{"formula": "aqueous Ge(OH)₃-OGeH₃ + F⁻ reaction (Ge–O cleavage, GeO₂ cluster model)", "case": "3 additional explicit water molecules, 1 M etchant, associative pathway, not the lowest path found", "xc": "ωB97M-V/C-PCM//B3LYP-D4", "remark": "this method missed its lab check", "Gibbs free energy of activation ΔG‡ at 25 °C for the greatest climb from the reactants or any previously reached minimum [kJ/mol]": 71.5}
{"formula": "aqueous-phase ring-opening Si–O cleavage by HF at the SiF₂-O linkage of SiF₂O(SiH₂O) (a cluster model of strained SiO₂)", "case": "3 additional explicit water molecules, 1 M etchant, associative mechanism, second alternative to the lowest pathway found", "xc": "DLPNO-CCSD(T)/CBS//B3LYP-D4 plus ωB97M-V/SMD solvation", "remark": "this method missed its lab check; rough, as a constrained structure stands in for a saddle", "Gibbs free energy of activation ΔG‡ at 25 °C for the greatest climb from the reactants or any previously reached minimum [kJ/mol]": 40.1}
{"formula": "aqueous cleavage of the P-O bond of PO(OH)2-OSi(OH)3 (a cluster model of phosphosilicate glass) by F⁻", "case": "3 further explicit waters, etchant at 1 mol/L, an alternative to the lowest path found, dissociative path", "xc": "ωB97M-V/SMD//B3LYP-D4", "remark": "this method missed its lab check; rough, as a constrained structure stands in for a saddle", "Gibbs free energy of activation ΔG‡ at 25 °C for the greatest climb from the reactants or any previously reached minimum [kJ/mol]": 150.6}
{"formula": "H₂SO₄-assisted hydrolysis of the B-O bond in B(OH)₂-OSi(OH)₃ (a borosilicate glass cluster model) in aqueous solution", "case": "associative route in 1 M pre-associated etchant with 3 extra explicit solvent waters", "xc": "PBE0-D3(BJ)/SMD//B3LYP-D4", "remark": "this method missed its lab check", "Gibbs free energy of activation ΔG‡ at 25 °C for the greatest climb from the reactants or any previously reached minimum [kJ/mol]": 51.7, "common logarithm of the transition-state theory (TST) rate per bond per second with 1 molar pre-associated etchant at 25 °C": 3.7}
{"formula": "the aqueous cleavage of the Si-F bond of Si(SiH3)3-F (a cluster model of silicon after a halogen's etch) by water (helped by HF)", "case": "3 further explicit waters, etchant at 1 mol/L, an alternative to the lowest path found, direct path with no adduct", "xc": "r²SCAN-D4/SMD//B3LYP-D4", "remark": "this method missed its lab check", "Gibbs free energy of activation ΔG‡ at 25 °C for the greatest climb from the reactants or any previously reached minimum [kJ/mol]": 70.9}
{"formula": "Ge-Si bond breaking by OH⁻(aq) in SiGe modeled as a GeHF₂-SiH₃ cluster", "case": "3 additional explicit water molecules, 1 M etchant, associative mechanism", "xc": "LC-ωPBE-D3(BJ)/SMD//B3LYP-D4", "remark": "this method missed its lab check; rough, as its top isn't a saddle; ωB97M-V's barriers for Ge and SiGe are far above those from measured etch rates", "Gibbs free energy of activation ΔG‡ at 25 °C for the greatest climb from the reactants or any previously reached minimum [kJ/mol]": 144.1, "log10 of the reaction rate per bond in 1/s from the Eyring equation at 25 °C with 1 M etchant": -12.4}
{"formula": "aq. HO₂⁻ oxidation of Ge(SiH₃)(OH)₂-SiH₃ (Ge-Si bond, cluster model for SiGe)", "case": "2 additional explicit water molecules, 1 M etchant, stepwise oxidation", "xc": "PBE0-D3(BJ)/SMD//B3LYP-D4", "remark": "this method missed its lab check; another path, with a much lower barrier, may be taken instead; ωB97M-V's barriers for Ge and SiGe are far above those from measured etch rates", "Gibbs free energy of activation ΔG‡ at 25 °C for the greatest climb from the reactants or any previously reached minimum [kJ/mol]": 37.4, "log10 of the reaction rate per bond in 1/s from the Eyring equation at 25 °C with 1 M etchant": 6.2}
{"formula": "aqueous-phase Si–Cl bond breaking by F⁻ attack on a Si(SiH₃)₃–Cl cluster representing silicon after halogen etching", "case": "3 additional explicit water molecules, 1 M etchant, associative mechanism", "xc": "PBE0-D3(BJ)/SMD//B3LYP-D4", "remark": "this method missed its lab check; rough, as its top isn't a saddle", "Gibbs free energy of activation ΔG‡ at 25 °C for the greatest climb from the reactants or any previously reached minimum [kJ/mol]": 48.8, "log10 of the reaction rate per bond in 1/s from the Eyring equation at 25 °C with 1 M etchant": 4.3}
{"formula": "HF-induced Ge-Ge bond breaking in GeF₃-GeH₃ (a germanium cluster model) in water", "case": "3 additional explicit water molecules, 1 M etchant, associative mechanism", "xc": "ωB97M-V/SMD//B3LYP-D4", "remark": "this method missed its lab check; ωB97M-V's barriers for Ge and SiGe are far above those from measured etch rates", "Gibbs free energy of activation ΔG‡ at 25 °C for the greatest climb from the reactants or any previously reached minimum [kJ/mol]": 185.6, "log10 of the reaction rate per bond in 1/s from the Eyring equation at 25 °C with 1 M etchant": -19.7, "log_10 of the per-bond second-order Eyring rate constant (M⁻¹ s⁻¹) at 25 °C in the dilute limit": -19.7}
{"formula": "aqueous-phase silicon–nitrogen bond cleavage by HF in hydrogen-rich nitride or polysilazane modeled as the SiH₂(NH₂)–NHSiH₃ cluster", "case": "3 additional explicit water molecules, 1 M etchant, associative mechanism", "xc": "r²SCAN-D4/SMD//B3LYP-D4", "remark": "this method missed its lab check; probably overstates the barrier, as another protonated group would leave first; ωB97M-V's Si-N barriers are far below those from measured etch rates", "Gibbs free energy of activation ΔG‡ at 25 °C for the greatest climb from the reactants or any previously reached minimum [kJ/mol]": 49.6, "log10 of the reaction rate per bond in 1/s from the Eyring equation at 25 °C with 1 M etchant": 4.1}
{"formula": "HCl attack on a Ge(OH)F₂-OGe(OH)₃ cluster representing GeO₂ with Ge–O bond rupture in aqueous medium", "case": "associative route in 1 M pre-associated etchant with 3 extra explicit solvent waters", "xc": "LC-ωPBE-D3(BJ)/SMD//B3LYP-D4", "remark": "this method missed its lab check", "Gibbs free energy of activation ΔG‡ at 25 °C for the greatest climb from the reactants or any previously reached minimum [kJ/mol]": 27.2, "common logarithm of the transition-state theory (TST) rate per bond per second with 1 molar pre-associated etchant at 25 °C": 8.0}
{"formula": "the aqueous cleavage of the Si-N bond of Si(NH2)3-NHCH3 (a cluster model of SiCN) by OH⁻", "case": "3 further explicit waters, etchant at 1 mol/L, associative path", "xc": "r²SCAN-D4/SMD//B3LYP-D4", "remark": "this method missed its lab check; ωB97M-V's Si-N barriers are far below those from measured etch rates", "Gibbs free energy of activation ΔG‡ at 25 °C for the greatest climb from the reactants or any previously reached minimum [kJ/mol]": 70.4, "log10 of the reaction rate per bond in 1/s from the Eyring equation at 25 °C with 1 M etchant": 0.5}
{"formula": "hydrolysis of the Si–O bond in the SiO₂ cluster model Si(OH)₂F-OSiH₃ by H2O in aqueous solution", "case": "associative reaction in pure water with 3 more waters included explicitly, alternative to the lowest route found", "xc": "DLPNO-CCSD(T)/CBS//B3LYP-D4 plus ωB97M-V/SMD solvation", "remark": "this method missed its lab check", "Gibbs free energy of activation ΔG‡ at 25 °C for the greatest climb from the reactants or any previously reached minimum [kJ/mol]": 74.8}
{"formula": "wet-chemical Si-Si bond oxidation by aqueous peracetic acid in a Si(SiH₃)₃-SiH₃ cluster representing silicon", "case": "one-step oxidation pathway at c_etchant = 1 M, model with 3 additional explicit H₂O", "xc": "r²SCAN-D4/SMD//B3LYP-D4", "remark": "this method missed its lab check", "Gibbs free energy of activation ΔG‡ at 25 °C for the greatest climb from the reactants or any previously reached minimum [kJ/mol]": 69.3, "log10 of the reaction rate per bond in 1/s from the Eyring equation at 25 °C with 1 M etchant": 0.7}
{"formula": "aqueous cleavage of the Si-O bond of Si(OH)3-OH by water (helped by H3PO4)", "case": "3 additional explicit water molecules, 1 M etchant, associative mechanism", "xc": "ωB97M-V/C-PCM//B3LYP-D4", "remark": "this method missed its lab check", "Gibbs free energy of activation ΔG‡ at 25 °C for the greatest climb from the reactants or any previously reached minimum [kJ/mol]": 94.2, "log10 of the reaction rate per bond in 1/s from the Eyring equation at 25 °C with 1 M etchant": -3.7}
{"formula": "Si–Si bond scission by aqueous OH⁻ in Si(GeH₃)₂(OH)-SiH₃ (SiGe cluster model)", "case": "3 additional explicit water molecules, 1 M etchant, associative mechanism", "xc": "ωB97M-V/C-PCM//B3LYP-D4", "remark": "this method missed its lab check", "Gibbs free energy of activation ΔG‡ at 25 °C for the greatest climb from the reactants or any previously reached minimum [kJ/mol]": 47.5, "log10 of the reaction rate per bond in 1/s from the Eyring equation at 25 °C with 1 M etchant": 4.5}